Simulation summary

According to PBEsol, ruthenium diffusing along a symmetric Σ3 (112)[1-10] tilt boundary in FCC rhodium (remark: the same calculation in r2SCAN missed its lab check; not relaxed in its magnetic state) has a segregation energy referenced to the solute's lowest-energy site in bulk Rh (negative values favor segregation) of -0.02 eV.